First-principles data

We ran Boltzmann equation in r2SCAN+rVV10 on hexagonal WS2 (tungsten(IV) sulfide) (P63/mmc) (temperature: 300) (remark: relaxed again to a volume 8% larger than its try's) and found that its r²SCAN+rVV10 κ_l,avg at T = 300 K is 136.2 W/m-K, its smallest eigenvalue of the κ_L tensor at 300 K (r2SCAN-BTE) is 3.87 W/m-K, its max-to-min anisotropy ratio of the phonon thermal conductivity at 300 K from r²SCAN BTE calculations is 52.33, its mean relative phonon linewidth at 300 K (BTE, r2SCAN) is 0.13 % and its proportion of κ_L due to wave-like phonon tunnelling at 300 K (Boltzmann equation, r2SCAN) is 0.02 %. In experiments on it, the thermal conductivity is 53 W/(m K) (bilayer).

We ran r2SCAN on hexagonal Ti2AuN (P63/mmc) and found that its volumetric mass density is 9.55 g/cc, its decomposition energy (negative if stable) is 38 meV atom⁻¹, its E_coh per atom is 5.60 eV atom⁻¹ and its density of states at the Fermi level is 0.37 per eV per atom.

When NiMn(BO3)2 (R-3) (temperature: 300) is calculated with r2SCAN+U (remark: without scattering by spins), the largest principal value of the r2SCAN+U BTE lattice thermal conductivity tensor at 300 K is 27.08 W/m-K, the average lattice thermal conductivity of the isotopically pure crystal at 300 K (BTE, r2SCAN+U) is 25.03 W/m-K, the lattice thermal conductivity along the a axis at 300 K from the Boltzmann transport equation with r2SCAN+U is 27.08 W/m-K, the b-axis κ_L at 300 K from the phonon BTE with r2SCAN+U is 27.08 W/m-K and the c-axis lattice thermal conductivity at 300 K from the Boltzmann transport equation with r2SCAN+U is 19.22 W/m-K.

We ran r2SCAN+U on rhombohedral Cu3Fe4AuO8 (R-3m) and found that its modulus of rigidity is 54 GPa and its E is 145 GPa.